DFT results

Within r2SCAN, V_O + 2 H near the a-HfO2/a-InGaZn4O7 interface (d_int = 1.8 Å (in a-InGaZn4O7, from interface #1)) (remark: one site in one model; one charge is only metastable; the glass itself may hold the carrier; its depth differs with its charge; the same calculation in HSE06 missed its lab check) is found to have a +2/0 trap level above the valence band edge of amorphous InGaZn4O7 of 2.27 eV.

Within HISS, near-interfacial O_i defect in an a-Al2O3/a-InGaZn4O7 stack (5.4 Å from interface 2 in a-Al2O3, bonded to 1 O for q = +2 and to 4 Al for q = -2) (remark: one site in one model; one charge is only metastable; the glass itself may hold the carrier; the defect moves or rebonds away from this site; its depth differs with its charge; the same calculation in HSE06 missed its lab check) is found to have a 0/-1 trap level above the valence band edge of amorphous InGaZn4O7 of 3.47 eV.